Simulation summary

C6H14N2O10 [No. 2] by r2SCAN+D3(BJ) => E_f -0.59 eV/atom
Sc2Cu9Ga [No. 123] by LDA (remark: doubtful: it includes the strain energy of another functional's geometry) => E_f -0.03 eV/atom
Hg4S3Se [No. 156] by r²SCAN (remark: doubtful: it includes the strain energy of another functional's geometry) => E_f -0.20 eV/atom
Co3Ru4Cu5 [No. 156] by TM (remark: doubtful: it includes the strain energy of another functional's geometry) => E_f 0.17 eV/atom
InAl5N5Sb [P3m1] by rev-vdW-DF2 => E_f -1.21 eV/atom
Ta8Nb2Pt [No. 12] by PET-OMat-S (machine-learned potential) => E_f -0.15 eV/atom
Ti3Co2PdSi3 [No. 8] by PBEsol => E_f -0.46 eV/atom
MnIr2Sn [Fm-3m] by HSE06 (remark: doubtful: it includes the strain energy of another functional's geometry) => E_f -0.45 eV/atom
MgLa2SnO6 [No. 148] by SCAN => E_f -3.16 eV/atom
Ba2CaMgCd2Bi2As2 [No. 8] by r²SCAN => E_f -0.88 eV/atom
Ag2SiSe3 [Cmc21] by r²SCAN => E_f -0.32 eV/atom
Hf3Nb3Pt2 [No. 25] by AM05 (remark: doubtful: it includes the strain energy of another functional's geometry) => E_f -0.51 eV/atom